Calculated properties

Calculations on 2H-ZnS (input structure: wurtzite (B4)) with PBE0@PBE yield a calculated band gap E_g of 3.97 eV. When ZnS (P63mc) is measured, the band gap is 3.91 eV (2H, 2 K, gap at Gamma).